First-principles data

Crystal	Symmetry	Method	Remark	E_f [eV per atom]	experimental value
tantalum molybdenum telluride TaMo₂Te₆	C2/m	rVV10	-	-0.16	-
platinum tantalum telluride Pt₂TaTe₆	C2/m	DFT (LDA)	doubtful: it includes the strain energy of another functional's geometry	-0.15	-
magnesium copper phosphide MgCu₄P₂	R-3m	DFT-PBEsol	-	-0.20	-
Zn2Hg3SeTe4	Immm	DFT-r2SCAN	-	-0.13	-
metacinnabar (mercuric sulfide)	-	DFT-r2SCAN	doubtful	-0.19	formation enthalpy = -53.6 kJ/mol (metacinnabar, 298.15 K)
Cd₄PbSSe₄	R3m	DFT-HSE06	doubtful: it includes the strain energy of another functional's geometry	-0.59	-
tungsten diboride	R-3m	RPA@r2SCAN	-	-0.34	-
Ti-Nb-Fe-Co compound Ti₆Nb₃FeCo₂	Cmmm	mBEEF	doubtful: it includes the strain energy of another functional's geometry	-0.19	-
magnesium ruthenium palladium silicide Mg₃RuPd₂Si₃	P-62m	SCAN	doubtful: it includes the strain energy of another functional's geometry	-0.54	-
ordered Si₀.₂₅Ge₀.₇₅	P-4m2	DFT-r2SCAN	-	0.01	-
Au-Pd-Ag-Sn compound AuPd₂AgSn₂	P3m1	DFT-HSE06	-	-0.33	-
Co4CuSn5	P4/mmm	PET-OMat-S (machine-learned potential)	-	0.16	-
BaCuFSe	P4/nmm	r2SCAN+D3(BJ)	-	-2.24	-
CeWO4	C2/c	DFT-r2SCAN	doubtful: it includes the strain energy of another functional's geometry	-2.88	-
Zr-Ta-Nb-Fe compound Zr₂Ta₂NbFe	C2/m	DFT-PBEsol	-	-0.10	-
RePt3	P63/mmc	MS1	-	0.01	-
Ti2FeIr2PdZn2	P-4m2	DFT-PBEsol	-	-0.57	-
AlIn₄P₄Sb	Imm2	DFT-r2SCAN	-	-0.37	-
Ta-Pt compound TaPt₃	Pmmn	DFT-r2SCAN	-	-0.76	-
AlAs₃Ga₃N	P3m1	DFT-PBEsol	-	-0.17	-
Zr2N2BrI	Pmm2	r2SCAN+D3(BJ)	-	-1.92	-
CdMgSSe	R3m	DFT-r2SCAN	-	-1.17	-
vanadium tungsten molybdenum selenide VWMoSe₆	P3m1	DFT-PBEsol	doubtful: it includes the strain energy of another functional's geometry	-0.64	-
Nb-Zr-Al compound NbZrAl₄	F-43m	RPA@r2SCAN	-	-0.43	-
sodium iron ruthenium oxide Na₂FeRuO₆	R-3	TM	doubtful: it includes the strain energy of another functional's geometry	-1.25	-
lithium indium gallium selenide Li₂InGaSe₄	I-42m	optB88-vdW	doubtful: it includes the strain energy of another functional's geometry	-0.78	-
Bi₃Mg₄O₁₄Sb	C2/m	DFT-r2SCAN	-	-1.66	-
Al₄In₂P₅Sb	P3m1	DFT-HSE06	-	-0.48	-
CBrN	I4mm	rVV10	-	0.33	CBrN (Pmmn): formation enthalpy = 33.58 kcal/mol, or 0.4854 eV/atom (298 K)
sodium yttrium indium iodide NaYIn₂I₆	R3	DFT-r2SCAN	-	-1.29	-
HfO₆SiZn₂	R3	rSCAN	doubtful: it includes the strain energy of another functional's geometry	-2.56	-
Y-Fe-Cd compound YFeCd₅	P4/mmm	MACE-MPA-0 (machine-learned potential)	not the ground state	-0.02	-